Computed values

| crystal | space group | functional | remark | result |
|---|---|---|---|---|
| VMoO₅ (vanadyl molybdate) | Cm | r2SCAN+U+rVV10 and HSE06 | signs depend on the cell's orientation | piezoelectric strain tensor component d11 2.7 pC/N; piezoelectric strain tensor component d12 3.6 pC/N; piezoelectric strain tensor component d13 -10.6 pC/N; piezoelectric strain tensor component d15 2.0 pC/N; piezoelectric strain tensor component d24 2.8 pC/N; piezoelectric strain tensor component d26 -2.5 pC/N |
| LaN₃V | P1 | r2SCAN | signs depend on the cell's orientation | piezoelectric strain tensor component d21 -2.9 pC/N; piezoelectric strain tensor component d22 17.6 pC/N; piezoelectric strain tensor component d23 0.9 pC/N; piezoelectric strain tensor component d24 -24.2 pC/N; piezoelectric strain tensor component d25 -4.8 pC/N; piezoelectric strain tensor component d26 -9.1 pC/N |
| GeRhS | P2₁ | r2SCAN | signs depend on the cell's orientation | piezoelectric strain tensor component d34 -1.1 pC/N; piezoelectric strain tensor component d36 0.2 pC/N |
| InLa₃MnS₇ | P6₃ | r2SCAN and HSE06 | signs depend on the cell's orientation | piezoelectric strain tensor component d14 -1.1 pC/N; piezoelectric strain tensor component d15 0.2 pC/N; piezoelectric strain tensor component d31 11.7 pC/N; piezoelectric strain tensor component d33 -38.5 pC/N |
| GaS₅Sr₂Y | Cmc2₁ | r2SCAN | signs depend on the cell's orientation | piezoelectric strain tensor component d15 3.0 pC/N; piezoelectric strain tensor component d24 0.1 pC/N; piezoelectric strain tensor component d31 0.5 pC/N; piezoelectric strain tensor component d32 6.8 pC/N; piezoelectric strain tensor component d33 -5.5 pC/N |
| NaBaBi | P-62m | r2SCAN+rVV10 and r2SCAN | signs depend on the cell's orientation | piezoelectric strain tensor component d11 3.4 pC/N |
| AgAlCdTe₃ | Cm | r2SCAN+rVV10 and r2SCAN | signs depend on the cell's orientation | piezoelectric strain tensor component d31 -0.7 pC/N; piezoelectric strain tensor component d32 1.5 pC/N; piezoelectric strain tensor component d33 -0.7 pC/N; piezoelectric strain tensor component d35 -3.5 pC/N |
| Ga₂O₇SiSr₂ | P2₁ | r2SCAN | signs depend on the cell's orientation | piezoelectric strain tensor component d34 0.9 pC/N; piezoelectric strain tensor component d36 4.8 pC/N |
| BiNbO₆Ti | P1 | r2SCAN | signs depend on the cell's orientation | piezoelectric strain tensor component d31 0.3 pC/N; piezoelectric strain tensor component d32 -3.3 pC/N; piezoelectric strain tensor component d33 -0.9 pC/N; piezoelectric strain tensor component d34 8.4 pC/N; piezoelectric strain tensor component d35 3.4 pC/N; piezoelectric strain tensor component d36 -1.7 pC/N |
| InNbO₄ (indium niobate) | Pnc2 | r2SCAN | signs depend on the cell's orientation | piezoelectric strain tensor component d15 6.7 pC/N; piezoelectric strain tensor component d24 34.2 pC/N; piezoelectric strain tensor component d31 0.0 pC/N; piezoelectric strain tensor component d32 -0.8 pC/N; piezoelectric strain tensor component d33 5.9 pC/N |
| Ga₂MnS₃Se | P1 | r2SCAN and HSE06 | signs depend on the cell's orientation | piezoelectric strain tensor component d31 -0.9 pC/N; piezoelectric strain tensor component d32 1.8 pC/N; piezoelectric strain tensor component d33 -0.7 pC/N; piezoelectric strain tensor component d34 0.3 pC/N; piezoelectric strain tensor component d35 -1.0 pC/N; piezoelectric strain tensor component d36 5.9 pC/N |
| YP₃O₉ (yttrium metaphosphate) | Cc | r2SCAN | signs depend on the cell's orientation | piezoelectric strain tensor component d31 -0.6 pC/N; piezoelectric strain tensor component d32 1.8 pC/N; piezoelectric strain tensor component d33 -1.9 pC/N; piezoelectric strain tensor component d35 -3.2 pC/N |